DFT results

crystal & space group & case & functional & result \\
\hline
La$_4$Pt & P2/m & - & PBEsol+SOC & density of states within about 0.2 eV of the Fermi energy 1.380 states/eV per atom \\
Y2VIr3 & R-3m & - & DFT (LDA) & density of states within about 0.2 eV of the Fermi energy 0.595 states/eV per atom \\
YZrPSe & R3m & - & DFT-r2SCAN & density of states within about 0.2 eV of the Fermi energy 0.287 states/eV per atom; avg. Fermi velocity v$_F$ 3.249 10⁵ m/s; Drude plasma energy ħω_p averaged over directions 2.122 eV; free-carrier plasma energy in the ab plane 2.427 eV; c-axis Drude plasma frequency 1.314 eV; (ρλ)_avg over directions 44.39 10⁻¹⁶ Ω m² \\
IrLiIn2 & Fm-3m & - & M06-SX & density of states within about 0.2 eV of the Fermi energy 0.269 states/eV per atom; avg. Fermi velocity v$_F$ 12.31 10⁵ m/s \\
PdPt$_2$Bi$_2$ & R-3m & - & DFT-r2SCAN & density of states within about 0.2 eV of the Fermi energy 0.398 states/eV per atom \\
HfTiMoCu & P4mm & - & DFT (LDA) & density of states within about 0.2 eV of the Fermi energy 0.918 states/eV per atom; avg. Fermi velocity v$_F$ 3.447 10⁵ m/s \\
Pd2Cu3 & C2/m & - & DFT (LDA) & density of states within about 0.2 eV of the Fermi energy 0.327 states/eV per atom \\
Zr$_2$N$_2$Te & P6$_3$/mmc & pressurized to 15 GPa & r2SCAN-L & density of states within about 0.2 eV of the Fermi energy 0.061 states/eV per atom \\
YHfZn$_2$ & P4/mmm & - & DFT (LDA) & density of states within about 0.2 eV of the Fermi energy 0.776 states/eV per atom; avg. Fermi velocity v$_F$ 2.372 10⁵ m/s \\
LuCoIrGe2 & I-4m2 & - & r2SCAN+SOC & density of states within about 0.2 eV of the Fermi energy 0.357 states/eV per atom \\
Ta$_3$Rh & Pm-3n & - & DFT (LDA) & density of states within about 0.2 eV of the Fermi energy 0.520 states/eV per atom \\
Mn$_4$Al$_3$Si & P4/mmm & +2.25% (001) biaxial strain, out-of-plane dimension fixed & PBEsol+SOC & density of states within about 0.2 eV of the Fermi energy 0.840 states/eV per atom; largest local spin magnetic moment μ$_{spin}$ 1.997 Bohr magnetons; largest orbital moment magnitude on any atom 0.048 Bohr magnetons \\